Simulation summary

hexagonal close-packed lutetium, uniaxially strained by -2% along [0001] by PBEsol (remark: without LO-TO splitting) -> highest Γ-point phonon frequency 136 cm^-1